Computed values

Mg3ZrCu4 (space group Im-3m) was studied in PET-OMat-S (machine-learned potential) (remark: without LO-TO splitting), where its top zone-centre optical mode equals 262 cm^-1.
Within PET-MAD-S 1.6 (machine-learned potential), tetragonal CuNb$_2$Sb$_3$ (space group #115) (uniaxially strained by +1.5% along [001]) (remark: without LO-TO splitting) is found to have a top zone-centre optical mode of 206 cm^-1.
tetragonal Ag$_2$AuIn (space group #123) was studied in HISS (remark: without LO-TO splitting), where its top zone-centre optical mode equals 147 cm^-1.
Within r²SCAN, orthorhombic Be$_2$C$_3$ (space group #58) (uniaxially strained by +1.2% along [010]) (remark: without LO-TO splitting) is found to have a top zone-centre optical mode of 1873 cm^-1.